{"formula": "RbLiCuAs", "sg": "P2₁/m, monoclinic", "case": "under biaxial strain of +1% in the (001) plane", "xc": "r2SCAN meta-GGA", "hole mass (harmonic mean over directions) [m_e]": 0.304, "energy relative to the unstrained cell [meV/atom]": 0.727, "mean in-plane stress, positive in tension [GPa]": 0.465}
{"formula": "SrCaPd2O6", "sg": "Amm2", "case": "-1.6% uniaxial strain along [010]", "xc": "LAK", "hole mass (harmonic mean over directions) [m_e]": 2.203}
{"formula": "ordered Mg₀.₄Zn₀.₆O", "sg": "Imm2, orthorhombic", "case": "under biaxial strain of -1.5% in the (001) plane", "xc": "r2SCAN meta-GGA", "remark": "doubtful", "hole mass (harmonic mean over directions) [m_e]": 0.922}
{"formula": "ordered GeS₀.₅Se₀.₅", "sg": "Pmn2₁, orthorhombic", "case": "under biaxial strain of +0.8% in the (010) plane", "xc": "DFT-LDA", "remark": "doubtful: it relaxed to a cell whose proportions differ from the given one's by over 8%", "hole mass (harmonic mean over directions) [m_e]": 0.264, "energy relative to the unstrained cell [meV/atom]": 0.724, "mean in-plane stress, positive in tension [GPa]": 0.923}
{"formula": "Mg₃Al₂P₄", "sg": "C2/c, monoclinic", "case": "pressure: 6 GPa", "xc": "DFT (PBEsol)", "hole mass (harmonic mean over directions) [m_e]": 0.434}
{"formula": "ordered MgMo₀.₇₅W₀.₂₅N₂", "sg": "Imm2, orthorhombic", "xc": "DFT (PBEsol)", "hole mass (harmonic mean over directions) [m_e]": 0.400}
{"formula": "ordered LaInO₂I₁.₅Br₀.₅", "sg": "I4mm, tetragonal", "xc": "r2SCAN+D3(BJ)", "remark": "doubtful: two programs disagree under rev-vdW-DF2", "hole mass (harmonic mean over directions) [m_e]": 0.592}
{"formula": "HfTi2SiC4", "sg": "P3m1", "xc": "r2SCAN-L", "hole mass (harmonic mean over directions) [m_e]": 1.213}
{"formula": "Mg₂Hg₃ZnS₆", "sg": "P3m1, trigonal", "case": "pressure: 1 GPa", "xc": "r2SCAN meta-GGA", "hole mass (harmonic mean over directions) [m_e]": 0.395}
{"formula": "vacancy-ordered double perovskite Rb₂SeBr₆", "case": "uniaxial strain ε = +2.4% along [111]", "xc": "r2SCAN meta-GGA", "remark": "doubtful", "hole mass (harmonic mean over directions) [m_e]": 1.152}
{"formula": "BaCu₂O₂", "sg": "I4₁/amd, tetragonal", "xc": "DFT (PBEsol)", "hole mass (harmonic mean over directions) [m_e]": 0.859}
{"formula": "Li₆PO₅I", "sg": "F4̄3m, cubic", "case": "under biaxial strain of +2% in the (001) plane", "xc": "GLLB-SC", "remark": "doubtful", "hole mass (harmonic mean over directions) [m_e]": 3.064}